Calculated properties

[HSE06] N2S3Cl (C2/m): theoretical band gap E_g = 1.65 eV
[r2SCAN+rVV10] Ca2SnS4 (Pmn21): theoretical band gap E_g = 1.74 eV [experiment: Ca2SnS4 (orthorhombic): band gap 2.32 eV]
[r2SCAN+U] Ca4TiO5 (Cmcm): theoretical band gap E_g = 1.18 eV
[r2SCAN] YSi2N3 (P-31m): theoretical band gap E_g = 1.22 eV